La-doped monoclinic ZrO2 (P21/c) with La on 6.25% of cation sites and charge-compensating vacancies on 1.56% of O sites, clamped to the polar phase's (001) plane at 0% biaxial strain, in its own lowest orientation, one quasi-random Zr30La2O63 cell; r2SCAN+rVV10; mean Bader net atomic charge on zirconium: 2.67 e